Computed values

- NbAu in P4/mmm, +2% biaxial strain in the (001) plane, other dimensions held: PET-OMat-S (machine-learned potential) energy relative to the unstrained cell 16.53 meV/atom, mean in-plane stress, positive in tension 7.328 GPa
- hcp nickel, -1.5% uniaxial strain along [0001]: MEAM (force field) energy relative to the unstrained cell 2.591 meV/atom, uniaxial stress, positive in tension -5.085 GPa
- B1 yttrium mononitride, -1.6% biaxial strain in the (110) plane: MACE-MPA-0+D3(BJ) (machine-learned potential) energy relative to the unstrained cell 8.968 meV/atom, mean in-plane stress, positive in tension -6.357 GPa
- L12-ordered CoPt3, -1.5% uniaxial strain along [110]: MEAM (force field) energy relative to the unstrained cell 2.310 meV/atom, uniaxial stress, positive in tension -3.551 GPa
- Ge2Bi2Se5, 2D sheet, -0.5% biaxial strain in its plane: r2SCAN energy relative to the unstrained cell 0.544 meV/atom, mean in-plane stress, positive in tension -0.905 N/m
- V10Ru in C2/m, -1% biaxial strain in the (001) plane: PET-OMat-S (machine-learned potential) energy relative to the unstrained cell 1.051 meV/atom, mean in-plane stress, positive in tension -1.293 GPa
- VNbWRu3 in P4mm, +1.6% biaxial strain in the (001) plane, other dimensions held: PET-MAD-S 1.6 (machine-learned potential) energy relative to the unstrained cell 11.67 meV/atom, mean in-plane stress, positive in tension 7.674 GPa
- D019 WCo3 in P63/mmc, +2.4% biaxial strain in the (0001) plane, other dimensions held: PBEsol (remark: doubtful) energy relative to the unstrained cell 27.39 meV/atom
- CaFe2Si2 in I4/mmm, -3% uniaxial strain along [001], other dimensions held: HSE06 (remark: doubtful) energy relative to the unstrained cell 7.297 meV/atom, uniaxial stress, positive in tension -5.369 GPa
- V3B4 in Immm, -3% uniaxial strain along [001]: MACE-MPA-0 (machine-learned potential) energy relative to the unstrained cell 14.76 meV/atom, uniaxial stress, positive in tension -18.14 GPa
- SiSn in I-4, +1.6% biaxial strain in the (001) plane, other dimensions held: GFN1-xTB (tight binding) energy relative to the unstrained cell 5.720 meV/atom, mean in-plane stress, positive in tension 2.100 GPa
- Ba6Se4S in C2/m, +2% biaxial strain in the (100) plane: PET-OMat-S (machine-learned potential) energy relative to the unstrained cell 4.950 meV/atom, mean in-plane stress, positive in tension 0.980 GPa
- GeSi5 in C222, +3% biaxial strain in the (001) plane: SG4 energy relative to the unstrained cell 17.23 meV/atom, mean in-plane stress, positive in tension 4.370 GPa
- WNi7 in P-6m2, -1.5% uniaxial strain along [1-100]: EAM (force field) energy relative to the unstrained cell 0.475 meV/atom, uniaxial stress, positive in tension -1.308 GPa
- scheelite-type lutetium orthovanadate in I41/a, -2.4% biaxial strain in the (110) plane: MACE-MPA-0 (machine-learned potential) energy relative to the unstrained cell 7.006 meV/atom, mean in-plane stress, positive in tension -3.795 GPa
- zirconium silicon sulfide in P4/nmm, -2% biaxial strain in the (110) plane: r2SCAN energy relative to the unstrained cell 14.26 meV/atom, mean in-plane stress, positive in tension -6.971 GPa
- Sc3InN4 in C2/c, +3% biaxial strain in the (001) plane: r2SCAN (remark: doubtful) energy relative to the unstrained cell 28.59 meV/atom
- SrPtF6 in Fm-3m, +4.5% biaxial strain in the (001) plane: LDA energy relative to the unstrained cell 35.52 meV/atom, mean in-plane stress, positive in tension 5.563 GPa
- GaSnBi in I4mm, +1% biaxial strain in the (100) plane: r2SCAN (remark: doubtful) energy relative to the unstrained cell 1.181 meV/atom
- MnFe4Pd2Ni in P4/mmm, +2.4% uniaxial strain along [100], other dimensions held: PET-OMat-S (machine-learned potential) energy relative to the unstrained cell 7.122 meV/atom, uniaxial stress, positive in tension 7.297 GPa
- LuYTl6 in P4/mmm, +1.5% shear strain between [100] and [001]: MACE-MPA-0 (machine-learned potential) energy relative to the unstrained cell 0.472 meV/atom, shear stress 0.376 GPa
- TaMoCo4Al2 in P4/mmm, -0.75% biaxial strain in the (001) plane: MACE-MPA-0 (machine-learned potential) energy relative to the unstrained cell 0.170 meV/atom, mean in-plane stress, positive in tension -0.266 GPa
- TaNb6 in I4/mmm, +2.4% biaxial strain in the (001) plane: MACE-MPA-0 (machine-learned potential) energy relative to the unstrained cell 13.04 meV/atom, mean in-plane stress, positive in tension 4.429 GPa
- LiNbCoAl in F-43m, -2.4% uniaxial strain along [110]: LDA energy relative to the unstrained cell 6.296 meV/atom, uniaxial stress, positive in tension -6.667 GPa